Simulation summary

| Formula | System | Theory | Remark | Apparent activation barrier, referenced to the gas-phase reactant [eV] |
|---|---|---|---|---|
| the reaction HCHO* → HCO* + H* on Mo(110) precovered with 3.6 PF3 per nm² | 1.12 nm² cell | r2SCAN+rVV10//rev-vdW-DF2 | the same calculation in rev-vdW-DF2 missed its lab check on clean surfaces' barriers; any barrier to entering the layer is left out | -2.22 |
| the reaction H2O2* → OOH* + H* on Rh(111) precovered with 1.9 acac per nm² | 1.57 nm² cell, acac: acetylacetonate | optB88-vdW//rev-vdW-DF2 | the same calculation in rev-vdW-DF2 missed its lab check on clean surfaces' barriers; any barrier to entering the layer is left out; only an estimate, as no saddle converged; a reactant or product has no intact minimum; further bonds break past the saddle | -0.34 |
| the reaction RuOF4* → RuOF3* + F* on Ru(0001) precovered with 23.6 B per nm² | 1.02 nm² cell | RPBE//rev-vdW-DF2 | the layer has a lower arrangement that the search missed; the search may have missed a lower arrangement of the layer | -3.32 |
| the reaction HCOOH* → HCOO* + H* on Ir(111) precovered with 1.9 (EtCp) per nm² | 1.61 nm² cell | optB88-vdW//rev-vdW-DF2 | the same calculation in rev-vdW-DF2 missed its lab check on clean surfaces' barriers; any barrier to entering the layer is left out | -0.48 |